Calculated properties

According to r2SCAN + spin-orbit coupling, MgZnMn₄S₈ in I-4m2, No. 119 has an orbital moments (spins along c, Mn) of 0.007 μB and an orbital moments (spins along a, Mn) of 0.000 μB.